{"compound": "BaMg4In8", "space_group": "C2/m", "system": "neutral Mg vacancy, 26-atom cell, from the pure elements", "method": "PET-MAD-S 1.6 (machine-learned potential)", "E_form [eV]": 0.48}
{"compound": "trigonal Ba2SH2 (10-11)", "space_group": "P-3m1", "system": "10.2 Å film", "method": "LDA", "remark": "doubtful: it includes the strain energy of another functional's geometry", "surface energy per unit area [J m⁻²]": 0.78}
{"compound": "orthorhombic Al6S2OSe6", "space_group": "Imm2", "method": "PBEsol", "mean atomic volume [Å³/atom]": 23.3}
{"compound": "tetragonal FrAuI2Cl", "space_group": "I4/mmm", "method": "HSE06", "calculated energy band gap [eV]": 1.35}